LDA gives GaYP2 in P3m1 a reciprocal of the direction-averaged inverse hole effective mass of 1.248 m0.
LDA gives NaLaZr2O6 in Cm a reciprocal of the direction-averaged inverse hole effective mass of 1.426 m0 and a relative energy vs. the Amm2 polymorph of -0.07 meV per atom.